formula	case	functional	remark	solute segregation energy, referenced to a substitutional site in bulk Mo (negative values favour segregation) [eV]
Pd impurity in the bcc-Mo Σ3(110) twist GB	Mo substitutional site, 1.2 Å off the boundary plane, 1 solute/0.84 nm²	r²SCAN	this method missed its lab check	-0.47